Simulation summary

ωB97M-V//ωB97X-D3(BJ) gives gaseous AuCl(N2) (name: chloro(dinitrogen)gold) a weight of Au-centered 6s orbitals in the fragmented anion's excess-electron orbital of 66 %, a weight of Cl-centered 3p orbitals in the fragmented anion's excess-electron orbital of 17 %, a weight of Au-centered 5d orbitals in the fragmented anion's excess-electron orbital of 4 %, a fraction of the fragmented anion's excess-electron orbital lying outside the occupied free-atom shells of 10 % and a root-mean-square radius of the orbital occupied by the excess electron in the dissociated anion of 2.1 Å. ωB97M-V//ωB97X-D3(BJ) predicts that gaseous Au(PMe3) (name: (trimethylphosphine)gold) has a weight of Au-centered 6s orbitals in the fragmented anion's excess-electron orbital of 96 % and a root-mean-square radius of the orbital occupied by the excess electron in the dissociated anion of 2.1 Å.